DFT results

Ir2Cr (Cmcm, no. 63) / hybrid DFT (HSE06) / density of states within about 0.2 eV of the Fermi level: 0.545 states/eV per atom